Simulation summary

GAM run on WTi5C4Si2 (No. 156), neutral Si vacancy (VSi) (next to 3 Ti and 3 W), 48-atom cell, μ_i = μ_i(pure element) (remark: doubtful: it includes the strain energy of another functional's geometry) finished: formation enthalpy = 3.32 eV